Simulation summary

Compound	Symmetry	Functional	Remark	Result
InAs1−xPx (x = 0.25)/In0.5Ga0.5As0.375P0.625 heterostructure on InP(001)	-	HSE06 + SOC	-	CBM of In0.5Ga0.5As0.375P0.625 relative to InAs0.75P0.25 0.367 eV; VBM of InAs0.75P0.25 relative to In0.5Ga0.5As0.375P0.625 0.163 eV; computed Eg(InAs0.75P0.25) 0.570 eV; computed Eg(In0.5Ga0.5As0.375P0.625) 1.10 eV
rhombohedral GeTe (11-20)/tetragonal CdSnAs2 (110) interface	-	r²SCAN+rVV10	-	work of separation W_sep 0.837 J/m^2; shortest interfacial contact distance 2.59 Å; interface dipole 0.183 eV
hexagonal MoP (10-10)/β-Ta2N (10-10) interface	-	r²SCAN+rVV10	-	work of separation W_sep 3.97 J/m^2; shortest interfacial contact distance 2.43 Å; contact potential difference 1.15 eV
orthorhombic Nb3B4 (001)/rhombohedral NaYS2 (0001) interface	-	r²SCAN+rVV10	-	shortest interfacial contact distance 2.55 Å; interface dipole 3.02 eV
tetragonal ZnF2 (100)/cubic SrS (100) interface	-	r²SCAN+rVV10	-	work of separation W_sep 0.602 J/m^2; shortest interfacial contact distance 2.36 Å; interface dipole 2.09 eV
trigonal SiTe2 (10-10)/cubic ZnTe (110) contact	-	r²SCAN+rVV10 with HSE06 band edges	this method failed a lab check: a barrier's change between two metals on one substrate	electron Schottky barrier 1.62 eV; hole Schottky barrier 0.412 eV
monoclinic BiSe2 (100)/cubic BaSnO3 (100)	-	r²SCAN+rVV10 with HSE06 band edges	-	VBM of BiSe2 relative to BaSnO3 2.06 eV; CBM of BiSe2 relative to BaSnO3 0.419 eV
tetragonal SnO2 (110)/monoclinic TiS3 (001) interface, lattice match 2	-	r²SCAN+rVV10	-	work of separation W_sep 0.353 J/m^2; shortest interfacial contact distance 3.05 Å; interface dipole 0.450 eV
Fm-3m Pt(111) on P63/mmc V2GaC(0001), fit 2	-	r²SCAN+rVV10	-	work of separation W_sep 5.97 J/m^2; shortest interfacial contact distance 2.35 Å; contact potential difference 0.967 eV
β-Ta2N (0001)/hexagonal WS2 (0001) interface	-	r²SCAN+rVV10	this method failed a lab check: work of separation	work of separation W_sep 2.45 J/m^2
gadolinium orthogallate	Pnma, #62	PBE0	-	computed band-gap energy 6.45 eV
1L-ZrNI/1L-MoxW1−xSe2 (x = 0.25)	-	r²SCAN+rVV10 with HSE06 band edges	-	CBM of ZrNI relative to Mo0.25W0.75Se2 -0.630 eV
P63/mmc La(0001) on Pm-3m LaMg(111)	-	r²SCAN+rVV10	-	work of separation W_sep 1.64 J/m^2; shortest interfacial contact distance 3.07 Å; contact potential difference 0.876 eV
Hf6N8Sc	Fm-3m, #225	DFT (r2SCAN)	-	net magnetization 0.00 μB per atom
cubic Cu3NbSe4 (110)/cubic La2Hf2O7 (110) interface	-	r²SCAN+rVV10	-	work of separation W_sep 0.694 J/m^2; shortest interfacial contact distance 1.90 Å; interface dipole 1.35 eV
trigonal SrZn2As2 (0001)/hexagonal MoTe2 (0001) interface	-	r²SCAN+rVV10	-	work of separation W_sep 0.394 J/m^2; shortest interfacial contact distance 3.27 Å; interface dipole 0.280 eV